Computed values

When one impact of a neutral 25 eV He atom on adsorbate-free W(100) (incident along the normal, on a line that passes 0.35 Å from W 1.5 Å below the top and 1.87 Å from W 3.1 Å below the top, slab at 0 K) is calculated with r²SCAN molecular dynamics (remark: one trajectory, not a mean), the maximum depth d_max of He below the topmost host atom (negative above it) is 0.59 Å, the shortest distance reached between the projectile and any tungsten atom is 1.03 Å and the peak recoil kinetic energy of any single W atom in the slab is 1.51 eV.